| formula | space group | method | remark | ΔE_mix vs. Cc Zr2Se3Te and Cc Sn2Se3Te [meV per atom] |
|---|---|---|---|---|
| ZrSnSe3Te | Cc, No. 9 | r²SCAN+D3(BJ) | doubtful: it includes the strain energy of another functional's geometry | 29.01 |